Calculated properties

[PBEsol ΔSCF on r²SCAN geometries] MIM structure with a monoclinic HfO2(010) dielectric and TiN(001) electrodes, Hf atom (bonded to 7 O at 1.96 to 2.78 Å; 2.9 Å into the monoclinic HfO2(010) from the electrode's outer plane) in a stack (remark: atoms' shifts narrowly missed their lab check; one small model of the interface; the stack has a lower, rebuilt form; a final state screened by an electron from the metal, up to 1 eV under the poorly screened one; the oxide's binding energies are probably too high): E_B^F(Hf 4f, solid) − E_B^V(Hf 4f, HfF4 gas) = -8.13 eV